Simulation summary

PbLa₂Te₄ (I4̄2d)
functional: G0W0 with spin-orbit coupling
computed bandgap: 1.51 eV